Simulation summary

Compound & Symmetry & Method & Theoretical band gap [eV] \\
\hline
yttrium bromide (Y2Br3) & C2/m, No. 12 & HSE06 & 1.17 \\